## Al1 Co2 Ta1 (space group Fm-3m), uniaxial [110] strain of -1.5%
r2SCAN results
net magnetic moment: 0.5 μB per atom
measured: unstrained Al1 Co2 Ta1 (L2_1, Fm-3m): saturation moment per atom = 0.375 μB